Task: estimate the LAK on r2SCAN geometries result for an In atom (neighbours O at 2.05, 2.05, 2.13, 2.33 and 2.34 Å; nearest metal Zn at 2.91 Å; 7.47 Å from the defect) at an O vacancy holding one H (charge 0; as H on metal; the missing O was bonded to 1 In, 1 Ga and 1 Zn; nearest metals Zn at 1.4 Å, Ga at 2.0 Å, In at 3.0 Å, In at 3.2 Å and Ga at 3.3 Å) in amorphous InGaZnO$_4$ generated with a cooling rate of 270 K/ps (remark: a learned potential made the glass; it may ionize in a larger cell; this form is never the stable one in HSE06).
Answer: local s spin magnetization inside the PAW sphere 0.004 electrons, p-orbital spin population in the atom's PAW sphere 0.001 electrons and on-site d spin population (PAW sphere) 0.000 electrons

Q: What does LAK on r2SCAN geometries give for a Zn atom (neighbours O at 1.90, 1.93, 2.01 and 2.11 Å; nearest metal Zn at 2.87 Å; 5.01 Å from the defect) at an O vacancy (charge +1; the missing O was bonded to 1 Ga and 3 Zn; nearest metals Ga at 1.8 Å, Zn at 2.3 Å, Zn at 2.3 Å, Zn at 2.4 Å and Zn at 3.5 Å) in amorphous Ga-Zn oxide (Ga:Zn = 1:5) (remark: a learned potential made the glass; this form is never the stable one in HSE06)?
A: The local s spin magnetization inside the PAW sphere is 0.003 electrons, the p-orbital spin population in the atom's PAW sphere is 0.003 electrons and the on-site d spin population (PAW sphere) is 0.002 electrons.